First-principles data

* ZrNb2Si2C5 (P3m1), P3m1 order with 30% unlike pairs: r²SCAN average DOS within approximately ±0.4 eV of the Fermi level 0.275 states/eV per atom, total energy with respect to the P3m1 configuration with 20% unlike-atom pairs 19.80 meV/atom